| crystal | symmetry | case | theory | V/N [Å³/atom] |
|---|---|---|---|---|
| Cs$_{2}$Sc$_{12}$Ge$_{3}$S$_{12}$ | C2/m | - | r²SCAN | 22.3 |
| CaSn2Te3 | Immm | - | r²SCAN | 32.7 |
| KZr16Ge16Sb8Te8 | Cmmm | no spin | r2SCAN+rVV10 | 23.9 |
| Cu(BF$_{4}$)F$_{2}$ | P2$_{1}$/c | - | r2SCAN+rVV10 | 10.7 |
| PdWO4 | P-1 | - | r2SCAN+U | 12.6 |
| Li$_{2}$B$_{5}$C$_{2}$N$_{3}$ | C222$_{1}$ | - | r²SCAN | 9.0 |
| CaV$_{2}$O$_{5}$ | Pmmn | - | r²SCAN | 12.4 |
| Bi$_{7}$As$_{9}$O$_{24}$ | P1 | - | r²SCAN | 15.8 |
| Pd$_{6}$Au$_{3}$H | Pmmn | - | r²SCAN | 14.6 |
| NaBa$_{2}$La$_{5}$Zn$_{18}$Si$_{6}$ | P4/mmm | - | r2SCAN+rVV10 | 21.0 |
| Al16P8I13Br11 | P1 | - | r²SCAN | 31.4 |
| Bi31ScAs16S32 | Pm | no spin | r2SCAN+rVV10 | 25.6 |